Computed values

Se_Ge at the NiGe(001)/Ge(001) interface, 1.03 × 10¹⁴ atoms per square centimeter / r²SCAN (remark: a nearly equal site gives another shift; the contact is strongly strained; an idealized interface; this method failed its lab check) / energy relative to the main interface site (in place of Ge, in the interior of Ge) 2.00 eV / energy relative to the main interface site (in place of Ge, in the seventh atomic layer of Ge) 1.74 eV / energy relative to the main interface site (in place of Ge, in the third atomic layer of Ge) 0.58 eV / energy relative to the main interface site (in place of Ge, in the first atomic layer of Ge) 0.00 eV / energy relative to the main interface site (in place of Ge, in the second atomic layer of NiGe) 0.20 eV / energy relative to the main interface site (in place of Ge, in the third atomic layer of NiGe) 0.09 eV
KNbO3/Ba0.5Pb0.5Hf0.75Ti0.25O3 on KNbO3(001) / a dielectric-dependent hybrid + spin-orbit coupling / hole barrier from the first layer into the second -0.643 eV / computed first layer's gap 2.889 eV / computed second layer's gap 3.674 eV
Be(0001) on SrTiO3(110) / r²SCAN+rVV10 / shortest distance across 1.62 Å / interface dipole 1.51 eV
Ni3C(01-12) on TeO2(101) / r²SCAN+rVV10 (remark: this method failed a lab check: work of separation) / work of separation 1.70 J/m²
KNbO3/BaxSr1−xTiO3 (x = 0.5) heterojunction, (001) orientation, at the in-plane lattice constant of Ba0.5Sr0.5TiO3 / a dielectric-dependent hybrid + spin-orbit coupling (remark: this method failed a lab check: barrier for electrons) / electron barrier from the first layer into the second 0.529 eV
SnO(001) on Pb2OClF(010) / r²SCAN+rVV10 / work of separation 0.21 J/m² / shortest distance across 3.12 Å / interface dipole -0.06 eV
Ni3Sn4(20-1) on Zr5Al3C(0001) / r²SCAN+rVV10 / shortest distance across 2.28 Å
TiN(001)–BaO-terminated BaZrO3(001) interface / r²SCAN+rVV10 (remark: this method failed a lab check: a work of adhesion's change between two substrates) / work of separation 0.65 J/m² / work of adhesion (at most twice the metal's surface energy) 0.65 J/m² / contact angle 129 degrees